Computed values

* free-standing (0001)-cut membrane of corundum-structured Al2O3 (R-3c) comprising 7 cationic layers, indexed with a 4.8 × 4.8 × 13.0 Å unit cell, 2×2 lateral cell, unpassivated faces, 1 In at Al sites per 78 Å² cell, dopants in the innermost layers: LDA on r2SCAN+rVV10 geometries (remark: not checked against measurements) solution energy (taking up bixbyite In2O3 and giving off corundum) 1.220 eV per In, abs. change in face-to-face E_vac offset (doped vs. undoped) 0.19 eV